Calculated properties

formula  symmetry  theory  remark  energy of formation [eV/atom]  experimental value
YAgGa  C2/m  HSE06  -  -0.6  -
VZnGa  P6₃/mmc  PBEsol  -  -0.1  -
LaAuIn₅  P4/mmm  rev-vdW-DF2  doubtful: it includes the strain energy of another functional's geometry  -0.4  -
Ba₂BiO₃F  P4/nmm  HSE06  -  -2.4  -
SrAuAs  P6₃/mmc  r²SCAN+rVV10  doubtful: it includes the strain energy of another functional's geometry  -1.1  -
In₂Te₃  Imm2  BEEF-vdW  -  -0.3  In2Te3 (F-43m): formation enthalpy -192 kJ/mol
Ga₅Al₂As₅Sb₂  R3m  PET-OMAD-S+D3(BJ) (machine-learned potential)  -  -0.2  -
NbCo₇  Fm3̄m  PBEsol  -  0.0  -
Cd6SnSSe6  R3m  r²SCAN-L  doubtful: it includes the strain energy of another functional's geometry  -0.6  -
MnSi2  Fm-3m  LDA  doubtful  -0.1  -
Pt₂PdTeSe₅  Cm  PBEsol  -  -0.4  -
ordered In₀.₅Al₀.₅Te  R3̄m  TM  -  -0.3  -